Computed values

PET-OMat-S (machine-learned potential) gives BiSbSTe2 [No. 8] (remark: doubtful: it relaxed to a cell whose proportions differ from the given one's by over 8%) a volume of 32.5 Å³ per atom.
PET-MAD-S 1.6 (machine-learned potential) predicts that Hg2SnGeAs3P [P1] has a formation energy of -0.02 eV per atom.
TASK predicts that Ge2Te3 [No. 162] ([0001] axis strained by +1.5%, remaining dimensions unchanged) has a density of states within about 0.2 eV of the Fermi level of 0.330 states/eV per atom.
WC predicts that Ta2B [I4/mcm] (+3% uniaxial strain along [100]) has a density of states within about 0.2 eV of the Fermi level of 0.488 states/eV per atom.